Simulation summary

According to rev-vdW-DF2, F(ads) on the Ir (111) facet (least strongly bound atom of the F adlayer (5.2 nm⁻², 3 per cell), lowest-energy site, other adatoms remaining on the surface) (remark: metastable, as a structure with another adatom moved lies lower) has a vibrational wavenumber of F in the frozen host (lowest of its three modes) of 108 1/cm, a middle of the three vibrational frequencies of F (host atoms fixed) of 147 1/cm and a highest of three vibrational eigenfrequencies with only the F atom free to move of 531 1/cm.

At the rev-vdW-DF2 level, subsurface interstitial F under the Si-terminated tetragonal MoSi2(112) surface (1.2 F atoms/nm², most stable site up to 2.15 Å deep) (remark: a host atom moved far off its site) shows a vibrational wavenumber of F in the frozen host (lowest of its three modes) of 237 1/cm, a middle of the three vibrational frequencies of F (host atoms fixed) of 310 1/cm and a highest of three vibrational eigenfrequencies with only the F atom free to move of 442 1/cm.